DFT results

We ran BEEF-vdW on FeSi-type PtAl and found that its average DOS within approximately ±0.2 eV of the Fermi level is 0.244 states/eV per atom.
When MoPt (space group Pmma) (-1.5% biaxial strain in the (001) plane) is calculated with r2SCAN+rVV10, the average DOS within approximately ±0.2 eV of the Fermi level is 0.598 states/eV per atom and the average vF is 4.318 10⁵ m/s.
When orthorhombic NbW2Pt2Al4 intermetallic (space group C222) (at 4 GPa) is calculated with rev-vdW-DF2, the average DOS within approximately ±0.2 eV of the Fermi level is 0.680 states/eV per atom.
We ran r2SCAN+rVV10 on tetragonal FeIr4In3 intermetallic (space group P4/mmm) and found that its average DOS within approximately ±0.2 eV of the Fermi level is 0.351 states/eV per atom, its spin polarization near the Fermi level is -26.50 % and its max. atomic spin moment ms is 3.501 Bohr magnetons.
When Pd4In2SnSb (space group Pm) is calculated with HSEsol, the average DOS within approximately ±0.2 eV of the Fermi level is 0.245 states/eV per atom.
We ran MS-B86bl on tetragonal ordered Ag2Ga2.5Al0.5 (space group P4/mmm) (remark: doubtful) and found that its average DOS within approximately ±0.2 eV of the Fermi level is 0.291 states/eV per atom.
When orthorhombic Cu5Fe intermetallic (space group Cmmm) is calculated with HSE12s, the average DOS within approximately ±0.2 eV of the Fermi level is 0.239 states/eV per atom, the spin polarization near the Fermi level is -5.31 % and the max. atomic spin moment ms is 3.675 Bohr magnetons.
We ran vdW-DF-C09 on Fe2S2ClI (space group Pmm2) and found that its average DOS within approximately ±0.2 eV of the Fermi level is 1.417 states/eV per atom, its spin polarization near the Fermi level is -86.16 % and its max. atomic spin moment ms is 0.875 Bohr magnetons.
We ran r2SCAN+rVV10 on rhombohedral Ni3AgCu2Au2 intermetallic (space group R3m) and found that its average DOS within approximately ±0.2 eV of the Fermi level is 0.786 states/eV per atom.
When BaPtGe2 (space group R-3m) is calculated with optB88-vdW, the average DOS within approximately ±0.2 eV of the Fermi level is 0.384 states/eV per atom and the average vF is 5.780 10⁵ m/s.
We ran DFT-PBEsol on rhombohedral Cu2NiSn intermetallic (space group R3m) (at 7.5 GPa) and found that its average DOS within approximately ±0.2 eV of the Fermi level is 0.395 states/eV per atom.
When monoclinic Pd5Ag intermetallic (space group C2/m) is calculated with hybrid DFT (HSE06), the average DOS within approximately ±0.2 eV of the Fermi level is 1.121 states/eV per atom.